First-principles data

At the HSE06 level, Cr6N2AsP (space group #121) (remark: doubtful) shows an energy of mixing from Cr3NAs and Cr3NP in the I4/mcm structure of -3.073 meV/atom.